Formula & Symmetry & Functional & Remark & B/G ratio & Longitudinal acoustic velocity [km s⁻¹] & S-wave velocity VS [km s⁻¹] & Average elastic wave velocity vm [km s⁻¹] & ΘD [K] & Lower limit of lattice thermal conductivity [W/m·K] \\
\hline
ZnMnSe2 & P3m1 & DFT-r2SCAN & - & 2.78 & 4.20 & 2.07 & 2.32 & 240 & 0.56 \\
Sc4Mg3Rh & P4/mmm & DFT-r2SCAN & metallic, and in good metals electrons carry most of the heat & 2.49 & 5.10 & 2.61 & 2.92 & 313 & 0.74 \\